Computed values

At the vdW-DF3-opt1 level, Ta10NbV in C2/m shows an electronic density of states near the Fermi level (within about 0.4 eV) of 1.364 states/eV per atom.
At the MS-PBEl level, trigonal Mg-Y-Lu-In compound Mg2YLu2In in P3m1 shows an electronic density of states near the Fermi level (within about 0.4 eV) of 0.732 states/eV per atom and an alloy formation enthalpy from the P-3m1 parent compounds Mg2Y3In and Mg2Lu3In of -0.774 meV/atom.
At the vdW-DF3-opt1 level, rhombohedral Y-Zr-Co-Al compound Y3ZrCo6Al2 in R3m shows an electronic density of states near the Fermi level (within about 0.4 eV) of 1.012 states/eV per atom and an alloy formation enthalpy from the R-3m parent compounds Zr2Co3Al and Y2Co3Al of 13.59 meV/atom.
According to GGA-PBEsol, tetragonal Ti-Zr-Cu compound TiZr3Cu2 in P4mm has an electronic density of states near the Fermi level (within about 0.4 eV) of 0.785 states/eV per atom and a highest phonon frequency at q = 0 for the cell used in the calculation of 257.3 1/cm.
At the HSE level, hexagonal hafnium vanadium niobium nitride (Hf2V3NbN6) in P-6m2 (on the lattice of Hf2Ta3NbN6) shows an electronic density of states near the Fermi level (within about 0.4 eV) of 0.283 states/eV per atom.
At the r²SCAN level, orthorhombic Sc-Ag-Al-Ga compound Sc2Ag2AlGa in Amm2 shows an electronic density of states near the Fermi level (within about 0.4 eV) of 0.608 states/eV per atom and a highest phonon frequency at q = 0 for the cell used in the calculation of 310.3 1/cm.
According to AM05, orthorhombic Ca-Hf-Zr-Ir compound Ca2Hf3ZrIr4 in C222 has an electronic density of states near the Fermi level (within about 0.4 eV) of 0.621 states/eV per atom.
At the r²SCAN level, Pt3RhCu2Al6 in I4mm (+1% biaxial strain in the (001) plane) shows an electronic density of states near the Fermi level (within about 0.4 eV) of 0.331 states/eV per atom, an energy difference ΔE with respect to the unstrained lattice of 1.499 meV/atom and an average in-plane stress (σxx + σyy)/2 (tensile > 0) of 1.951 GPa.
At the LDA level, NiPdCu8In2 in Immm shows an electronic density of states near the Fermi level (within about 0.4 eV) of 0.392 states/eV per atom.
According to mTASK, tetragonal magnesium mercury zinc oxide (Mg3Hg3Zn2O8) in P4mm (on the lattice of Mg3Cd3Zn2O8) has an electronic density of states near the Fermi level (within about 0.4 eV) of 0.053 states/eV per atom.
At the HISS level, cubic yttrium gallium nitride (Y3GaN) in Pm-3m shows an electronic density of states near the Fermi level (within about 0.4 eV) of 0.338 states/eV per atom.
According to GGA-PBEsol, monoclinic Ag-Au-Sn compound Ag3AuSn in Cm has an electronic density of states near the Fermi level (within about 0.4 eV) of 0.277 states/eV per atom, an isotropic shear modulus μ (Hill approximation) of 25.07 GPa, an E_VRH of 70.00 GPa, a highest phonon frequency at q = 0 for the cell used in the calculation of 144.3 1/cm, an alloy formation enthalpy from the I4/m parent compounds Ag4Sn and Au4Sn of -27.29 meV/atom and a VRH Poisson's ratio of 0.396.
According to vdW-DF2, monoclinic Ti-Mo-Ga compound Ti3MoGa2 in P2/m has an electronic density of states near the Fermi level (within about 0.4 eV) of 0.622 states/eV per atom.
According to r²SCAN, hexagonal hafnium titanium sulfide (Hf5TiS6) in P-62m has an electronic density of states near the Fermi level (within about 0.4 eV) of 0.129 states/eV per atom.
According to OFR2, orthorhombic Sn2S3Te in Pmn21 has an electronic density of states near the Fermi level (within about 0.4 eV) of 0.194 states/eV per atom.
According to GGA-PBEsol, A15 Zr3Au has an electronic density of states near the Fermi level (within about 0.4 eV) of 1.017 states/eV per atom and a highest phonon frequency at q = 0 for the cell used in the calculation of 239.8 1/cm.
At the HSE level, orthorhombic zinc mercury tin sulfide (Zn2HgSnS4) in Pmm2 shows an electronic density of states near the Fermi level (within about 0.4 eV) of 0.128 states/eV per atom.
At the SOGGA11 level, Ga3AlNSb2As in Pm shows an electronic density of states near the Fermi level (within about 0.4 eV) of 0.201 states/eV per atom and an alloy formation enthalpy from the Pm parent compounds Ga3AlNAs3 and Ga3AlNSb3 of -4.430 meV/atom.
According to r²SCAN, monoclinic niobium tin platinum selenide (NbSn2PtSe8) in P2/m has an electronic density of states near the Fermi level (within about 0.4 eV) of 0.298 states/eV per atom.
At the GGA-PBEsol level, magnetite (Fe3O4) in Fd-3m shows an electronic density of states near the Fermi level (within about 0.4 eV) of 0.861 states/eV per atom, a spin polarisation in the vicinity of the Fermi level of -94.01 % and a maximum atom-resolved spin moment of 3.148 μ_B. Experimentally, it has an ordered moment of 4 μB (powder, for Fe, 298 K, A (tetrahedral) site, room temperature uncertain).
At the r2SCAN+rVV10 level, orthorhombic Ca-Y-Lu-Ni compound Ca3YLu2Ni6 in Cmmm shows an electronic density of states near the Fermi level (within about 0.4 eV) of 0.572 states/eV per atom.
At the HSE level, rhombohedral Ni-Sn-Pb compound Ni3Sn2Pb in R32 shows an electronic density of states near the Fermi level (within about 0.4 eV) of 0.393 states/eV per atom.
According to r2SCAN+SOC, tetragonal W4GeSi7 in P4mm has an electronic density of states near the Fermi level (within about 0.4 eV) of 0.114 states/eV per atom.
According to HSE, TaRuVN3 in P3 has an electronic density of states near the Fermi level (within about 0.4 eV) of 0.291 states/eV per atom.